Formula, Symmetry, Theory, Result
FeCo5, P4/mmm, DFT-r2SCAN, worst-axis ρ0λ 10.2 ×10⁻¹⁶ Ω m²; spin polarization of the current 53 %
intermetallic Ti2NbPd, P4/mmm, DFT-r2SCAN, worst-axis ρ0λ 10.8 ×10⁻¹⁶ Ω m²
titanium molybdenum cobalt phosphide TiMo2CoP4, P-3m1, DFT-r2SCAN, worst-axis ρ0λ 14.2 ×10⁻¹⁶ Ω m²
zirconium cobalt sulfide Zr6CoS2, Pnnm, DFT-r2SCAN, worst-axis ρ0λ 66.1 ×10⁻¹⁶ Ω m²